Calculated properties

## OH-terminated α-cristobalite SiO<sub>2</sub>(101) with 4.9 single Si-OH groups per nm², band of the umbrella of SiH3 bonded to O (mixed with the Si-O stretch of O bonded to Hf and Si; one mode per cell) at the reacting site after the step Hf-O-H* + SiH3(NiPr2) → Hf-O-SiH3* + HNiPr2 (earlier: HfCl4 binds at O-H and loses Cl as HCl, then H2O replaces the grafted group's Cl with OH, releasing HCl (three times)), 1.6 nm² surface cell
r2SCAN+rVV10 results
remark: the product may have lower forms
band composition (share of the assigned motion): 66 %